Computed values

## corundum-type Ga2O3, point defect P_{O}, q = +5, P relaxed off-site to a vacancy–interstitial-like geometry, no electron–phonon scattering, defect density 1e20 cm⁻³, isotropic average
HSE06 (partly with r2SCAN force constants) + T-matrix and Boltzmann transport results
remark: the same calculation in r2SCAN missed its lab check on dopants that give free carriers; the defect's scattering is probably a little low
relative lowering of the 300 K lattice thermal conductivity: 37 %
increase in thermal resistivity at 300 K: 40 m K/kW